Computed values

According to one-shot HSE06 on r2SCAN+rVV10 orbitals and geometries, a free-standing brookite TiO2 nanosheet with (001) faces and 6 cation layers (indexing cell: 9.2 × 5.4 × 5.1 Å, surface substitution: O → 2 F, count on each face: 1 per 50 Å² cell) (remark: not checked against measurements; these methods wrongly put other TiO2 phases below rutile) has an energy relative to the bulk rutile (P42/mnm) phase and free HF and H2O at 0 K of 68.8 meV per cation and an energy of the crystal that it was cut from relative to the bulk rutile (P42/mnm) phase of -42.7 meV per cation.